{"formula": "rock-salt DyS(110) surface", "case": "7.8 Å film", "xc": "DFT-PBEsol", "remark": "not the ground state", "net magnetization [Bohr magnetons per atom]": 2.23}